First-principles data

According to r2SCAN+U, the (01-1) surface of Fe5(PO4)4 (P-1) (ending in FeO over O, from the bulk band edges) has an E_vac − E_VBM of 6.40 eV. According to r²SCAN, a (001) slab of AlZr₄C₂ (Cmcm) (outermost layer half a plane of ZrAl, subsurface Zr) has a mean tensile surface stress (τ_11 + τ_22)/2 of 4.3 N/m. At the r2SCAN with HSE06 band edges level, a Li atom occupying a Mg lattice site (Li_{Mg}) in clinopyroxene magnesium metagermanate (C2/c) (site 4e at 0 0.73 0.25) (remark: further charges may be stable) shows a ZPL position for electron capture by a center of charge 0 of 3.14 eV, a Franck–Condon shift for electron capture at charge 0 of 1.23 eV, a mean phonon energy ħω for electron capture at q = 0 of 65 meV, a lower limit of the Huang-Rhys parameter for electron capture at q = 0 of 19.0, a classical electron capture barrier for charge state 0 of 0.74 eV and a photoluminescence peak energy for radiative recombination of a conduction-band electron with the defect in charge state 0 of 1.91 eV. At the r²SCAN level, a (112̄0) slab of Pd₂IrMg₃Y₃ (P6̄2m) (outermost layer 2 Mg, subsurface IrPd₂) shows an electron work function of 3.52 eV. According to r²SCAN, a (110) slab of AlCu₂BSe₄ (I4̄) (outermost layer CuBSe₂, subsurface Se, from the bulk band edges) has an E_vac − E_VBM of 5.23 eV. According to r2SCAN+rVV10, a (001) slab of Sn₅Te₆ (C2/m) (outermost layer half a plane of Sn, subsurface 3 Te) has a mean tensile surface stress (τ_11 + τ_22)/2 of 0.5 N/m. At the r2SCAN with HSE06 band edges level, an O atom occupying a N lattice site (O_{N}) in Al₂ZnGeN₄ (I4̄2m) (in equilibrium with the phases into which the crystal would decompose) (remark: further charges may be stable) shows an E_form at the VBM (q = +1) of -1.54 eV and an E_form at the VBM (q = -1) of 6.30 eV. At the r2SCAN with HSE06 band edges level, Sn on the Bi site (Sn_{Bi}) in SnBiSbO₆ (P3̄1c) (remark: further charges may be stable) shows a (1+/1-) CTL above the VBM of 2.00 eV and a (1+/1-) CTL below the CBM of 1.44 eV.